Formula & Space group & Case & Theory & Remark & Result & measured \\
\hline
(11-20)-oriented theta-tantalum mononitride surface & - & d_slab = 5.9 Å & PBEsol & - & work function 4.44 eV & TaN (phase not stated): work function = 4.3 eV (film, approximate, gate metal) \\
orthorhombic Ga2AlNP2 & Imm2, No. 44 & - & WC & - & calculated band gap 0.34 eV & - \\
(11-20)-oriented rhombohedral silver chromium disulfide surface & R3m, No. 160 & d_slab = 3.5 Å & PBE & doubtful: it includes the strain energy of another functional's geometry & surface energy 0.45 J/m2 & - \\
tetragonal lanthanum aluminum iron oxide (La2AlFeO6) & P4/mmm, No. 123 & - & PBE & - & density 6.799 g/cm³; mean distance to the nearest neighbour 2.057 Å; mean distance from Al to its 6 nearest neighbours 1.897 Å; mean distance from Fe to its 6 nearest neighbours 1.924 Å & - \\